Simulation summary

| crystal | symmetry | case | functional | remark | result |
|---|---|---|---|---|---|
| amorphous Ga-Zn mixed oxide with a molar Ga-to-Zn ratio of 2:1 | - | O atom (bonded to 2 Ga and 1 Zn at 1.81 to 2.05 Å), defect-free, quenched sample 6 | DFT (r2SCAN) | such values missed their lab check; a learned potential made the glass | NQCC C_Q for ¹⁷O 4.34 MHz; electric field gradient asymmetry parameter 0.47 |
| GaN | - | cadmium-vacancy pair (Cd_{Ga}–V_{N}), charge +2, atom: Cd with 3 N at 2.14 Å, part of the defect | r2SCAN ΔSCF | such values missed their lab check, which had only other elements | Cd 3d BE shift referenced to the cadmium-on-gallium defect with charge -1 2.05 eV; initial-state contribution to the Cd 3d core-level shift relative to substitutional Cd on the Ga site in charge state -1 2.14 eV; final-state relaxation contribution to the Cd 3d BE shift (reference: Cd on the Ga sublattice at charge -1) -0.09 eV |
| gaseous Hf(NMe2)(OH) | - | name: (dimethylamido)(hydroxo)hafnium | G0W0@ωB97X-D3(BJ)//ωB97X-D3(BJ) | not checked against measurements | vertical ionization energy from occupied level 1 (counted from the HOMO, degenerate levels as one) 6.3 eV; vertical ionization energy from occupied level 2 (counted from the HOMO, degenerate levels as one) 8.8 eV; vertical ionization energy from occupied level 3 (counted from the HOMO, degenerate levels as one) 11.5 eV; vertical ionization energy from occupied level 4 (counted from the HOMO, degenerate levels as one) 12.1 eV; vertical ionization energy from occupied level 5 (counted from the HOMO, degenerate levels as one) 13.4 eV; vertical ionization energy from occupied level 6 (counted from the HOMO, degenerate levels as one) 14.1 eV |
| Ti2AlN | P63/mmc | gold-for-aluminum substitution (Au_{Al}) | RPBE on r2SCAN geometries | not checked against measurements | Au impurity formation energy, referenced to bulk Au and bulk Al 0.09 eV |
| Si | - | platinum-tellurium pair (Pt_{Si}–Te_{Si}), charge +1, spin 1/2, about Cs symmetry, nucleus: Te with 3 Si at 2.57 Å and 1 Pt at 2.59 Å, part of the defect, 2.59 Å from the atom with the most spin | PBEsol on HSE06 geometries | - | net spin within the atom's Voronoi cell 0.017 electrons |
| planar-constrained hexagonal h-AlN with 12.5% of the cations replaced by In and 12.5% by La | - | stress-free, one quasi-random Al36In6La6N48 cell | DFT (r2SCAN) | the same calculation in HSE06 missed its lab check | computed bandgap energy (counting any defect levels) 1.91 eV |
| CH3CHI adsorbed on Ir(111) precovered with 2.9 CH2CHCH2 per nm² | - | 1.03 nm² cell | r2SCAN+rVV10//rev-vdW-DF2 | the same calculation in rev-vdW-DF2 missed its lab check on clean surfaces | ΔE_form with CH4, HI and H2 gases as the energy reference 0.76 eV |
| bond scission of adsorbed Zn(C2H5)2Cl that gives Zn(C2H5)2* and Cl* on tungsten (110) | - | - | rev-vdW-DF2 | this method puts whole depositions too far uphill; a bond is so stretched that an adsorbate may be little more than its pieces | reaction energy for separately adsorbed reactants and products -1.68 eV |
| one C atom on free-standing graphene with a four-atom hole (one C and its three neighbours) | - | where it lands | r2SCAN+rVV10 | bonds of the sheet break open | perpendicular distance to the sheet mid-plane 0.01 angstrom; AIM atomic charge q(C) -0.33 e; magnetic moment of C inside the projector-augmented-wave sphere 0.52 Bohr magnetons; shortest distance from the guest C to the sheet's C 1.36 Å; maximum atomic displacement in the sheet 0.36 angstrom; net spin magnetic moment μs 1 Bohr magnetons |
| free-standing (-111) slab of monoclinic (P21/c) ZrO2 with 6 cation layers | - | with 2 H2O taken up on each face, doped with 1 La for Zr and 1 interstitial H per 44 Å² cell, dopants in the second cation layer | PBEsol on r2SCAN+rVV10 geometries | not checked against measurements | ΔE_sol (host + hexagonal La2O3 + H2O → doped host + monoclinic ZrO2) 0.529 eV per La |
| Ru | P63/mmc | ordered alloy with Pb substituting for 1 of 16 Ru atoms, neutral Ru15Pb cell of symmetry P-6m2, in tension along [0001], other stresses relaxed | DFT (r2SCAN) | not checked against measurements; run without spin, though a magnetic state lies lower at the highest stress; earlier instabilities weren't tested; the pure host has one before its peak | ideal strength in tension (first peak of the true stress vs. strain curve) 28.3 GPa; engineering tensile strain at peak stress 12.5 %; change in ideal tensile strength relative to the pure host -37.8 % |
| clean Cu(111) | - | reacted SiH2Br2 (split into BrH2Si (on Cu) and Br (on Cu)), coverage 1.14 per nm² | r2SCAN on r2SCAN+rVV10 geometries | other products may be lower | electron work function (EWF) with adsorbate 4.81 eV |